* low-density a-InGaZnO4 model with ρ = 5.53 g·cm⁻³, O atom (bonded to 1 In, 1 Ga and 1 Zn; 1.64 Å from the defect) at interstitial H (charge +1; as a hydroxyl; nearest metals Ga at 2.3 Å, Zn at 2.3 Å, Zn at 2.7 Å, Ga at 2.8 Å and In at 3.0 Å): r2SCAN meta-GGA (remark: such values missed their lab check; a learned potential made the glass) quadrupole coupling C_Q of ¹⁷O 3.77 MHz, field-gradient asymmetry η 0.57
* clean CoSi2(111) surface with Si–Co–Si trilayer termination, surface Co atom (bonded to 7 Si, and to Al of the adsorbate; 0.6 Å below the adsorbate-free surface's top heavy atom) beside intact adsorbed Al(NMe2)3, coverage 0.91 per nm²: r²SCAN on r²SCAN+rVV10 geometries Bader charge of Co (ground state) -1.62 e, Bader charge of Co (with the core hole, counting its charge) -1.26 e
* hexafluoroacetylacetone (enol form) adsorbed on clean In0.5Ga0.5As(110), coverage 0.69 per nm², intact: r²SCAN+rVV10 (remark: this method missed its lab check; the alloy is an ordered stand-in) adsorption energy (negative if bound) -1.13 eV
* bare (10-10) surface of AlN, ordered monolayer of the thiol C6H6S (R-SH → RS* + H*, R = phenyl, H* on a surface anion), 2.59 molecules per nm², 2 per cell: rev-vdW-DF2 (remark: this kind of calculation missed its lab check; such tilts were far too large) mean tilt of the tails from the surface normal 75.5 degrees
* beta-gallium(III) oxide [C2/m], Al_Ga–Zn_Ga center, charge 0, spin 1/2, on the Ga site with 4 O at a mean 1.84 Å and the Ga site with 6 O at a mean 2.00 Å, about C1 symmetry, nucleus: Ga with 4 O at 1.81 to 1.91 Å, 1.91 Å from the atom with the most spin: HSE06 hybrid DFT (remark: the isotropic part lacks core polarization) principal ⁶⁹Ga hyperfine value (smallest in size) -63.3 MHz, principal ⁶⁹Ga hyperfine value (middle in size) -65.0 MHz, principal ⁶⁹Ga hyperfine value (largest in size) -67.6 MHz
* gas-phase formation of B(OCH3)3 and CH4 from B(CH3)(OCH3)2 and CH3OH by protonolysis: PBE0-D3(BJ)//ωB97X-D3(BJ) (remark: the same calculation in ωB97M-V missed its lab check on activation energies) activation enthalpy at 298 K (from separated reactants, singlet path) 128.9 kJ/mol
* *SiCl3I → *SiCl2I + *Cl on Mo5Si3(110) (Si-terminated): RPBE//rev-vdW-DF2 (remark: DFT didn't follow the whole path; the reactant is unbound in this method, so this means little) activation barrier from the adsorbed reactant 0.28 eV
* shorted ferroelectric capacitor with P4mm KNbO3(001) meeting the terminal Ir plane of IrAl(001) at both interfaces, 16 cation planes thick, ending in NbO2 below and KO above, CsCl-type IrAl strained to fit the film, abrupt single-domain model, polarized toward the top interface, planes counted from the interface that the polarization points away from: r²SCAN+rVV10 (remark: not checked against measurements; the electrode is strained by up to 6.1%) out-of-plane polar cation-anion offset in cation plane 7 0.14 Å, out-of-plane polar cation-anion offset in cation plane 8 0.09 Å, out-of-plane polar cation-anion offset in cation plane 9 0.14 Å, out-of-plane polar cation-anion offset in cation plane 10 0.09 Å, out-of-plane polar cation-anion offset in cation plane 11 0.14 Å, out-of-plane polar cation-anion offset in cation plane 12 0.08 Å